DFT results

Formula & Space group & Case & Functional & Result \\
\hline
Cs18Br19 & P-1 & - & r2SCAN+rVV10 & formation energy -1.99 eV atom⁻¹ \\
Zn3AsTe2 & Cmc21 & (100) surface plane & r2SCAN+rVV10 & work function φ 5.65 eV \\